DFT results

[AM05] GeSi10C [P3m1], -1% biaxial strain in the (0001) plane: cell volume per atom = 18.3 Å^3/atom
[GGA-PBEsol] ScInN2 [Cm]: B0 = 136 GPa